PBEsol gives the (11-20) face of ordered InP0.25As0.25Sb0.5 [P3m1] (4.4 Å film) an ionization energy of 5.20 eV.
r2SCAN+D3(BJ)-ATM+SOC gives an atomically thin sheet of ordered In2S1.5Se1.5 [Pm] (2 layers) (remark: doubtful) an ionization energy of 4.45 eV.